Simulation summary

crystal & space group & case & method & result & lab value \\
\hline
CdSb$_2$ & I4$_1$22 & under biaxial strain of +1.5% in the (110) plane & DFT-r2SCAN & minimum optical phonon frequency ω$_{min}$ at the Γ point (imaginary modes negative) 38.45 1/cm & - \\
HfZrTiN$_3$ & P3m1 & - & PET-OMat-S (machine-learned potential) & minimum optical phonon frequency ω$_{min}$ at the Γ point (imaginary modes negative) 118.3 1/cm & - \\
ZnInGaS$_4$ & I$\bar{4}$ & - & BEEF-vdW & minimum optical phonon frequency ω$_{min}$ at the Γ point (imaginary modes negative) 89.70 1/cm & - \\
orthorhombic KCN & Pmmn & - & r2SCAN+D3(BJ) & minimum optical phonon frequency ω$_{min}$ at the Γ point (imaginary modes negative) 55.48 1/cm; average ε$_∞$ 2.048; directionally averaged long-wavelength refractive index 1.431 & KCN (cubic, Fm-3m): refractive index 1.41 (at 589 nm) \\
FeSi2 & P4/mmm & +2% uniaxial strain along [001], other dimensions held & DFT (LDA) & minimum optical phonon frequency ω$_{min}$ at the Γ point (imaginary modes negative) 228.6 1/cm & - \\
NaAg$_3$Cl$_2$I$_2$ & C2 & - & DFT-PBEsol & minimum optical phonon frequency ω$_{min}$ at the Γ point (imaginary modes negative) 23.59 1/cm; average ε$_∞$ 4.177; directionally averaged long-wavelength refractive index 2.044 & - \\
gamma-Ni$_2$SiO$_4$ & - & under biaxial strain of +1.5% in the (111) plane & DFT-r2SCAN & minimum optical phonon frequency ω$_{min}$ at the Γ point (imaginary modes negative) 162.5 1/cm & - \\
Sr$_2$Ca$_2$Ru$_4$SiGe$_3$ & I4mm & under biaxial strain of +1.6% in the (001) plane & MACE-MPA-0 (machine-learned potential) & minimum optical phonon frequency ω$_{min}$ at the Γ point (imaginary modes negative) 86.02 1/cm & - \\